Simulation summary

* α-cristobalite SiO2(101) with 4.9 single silanols per nm², C atom (in C11H24N3Zr; bonded to 3 H and N; one of 6 alike) of reacted ZrCp(NMe2)3 (turned into C11H24N3Zr (with H from the slab, on O)), coverage 0.61 per nm²: r2SCAN ΔSCF on r2SCAN+rVV10 geometries (remark: its lab check passed, but had no case like this; other products may be lower) C 1s core-electron binding energy (CEBE) from the adsorbate-free substrate's vacuum level on a scale anchored to one measured line 291.10 eV